Simulation summary

Calculations on a Sn atom (in C8H25N4Sn; bonded to 4 N, and to N of the surface) of reacted Sn(NMe2)4 (turned into C8H25N4Sn (with H from the slab, on Hf and N)) on aminated monoclinic HfO2(001), with 3.8 bridging NH2 and 3.8 bridging OH per nm² (coverage 0.95 per nm²) with PBEsol ΔSCF on r²SCAN+rVV10 geometries (remark: not checked against measurements; the surface is metastable, as it has a lower form; other products may be lower) yield a Sn 3d5/2 binding-energy shift from the gas-phase Sn(NMe2)4 reference (Sn bonded to 4 N) of -0.93 eV.
With PBEsol ΔSCF on r²SCAN+rVV10 geometries, we obtain for a Sn atom (bonded to 4 N, and to O of the surface) of intact adsorbed Sn(NMe2)4 on bare MgO (100) substrate (adsorption density 0.71 nm⁻²) (remark: not checked against measurements) a Sn 3d5/2 binding-energy shift from the gas-phase Sn(NMe2)4 reference (Sn bonded to 4 N) of -0.57 eV.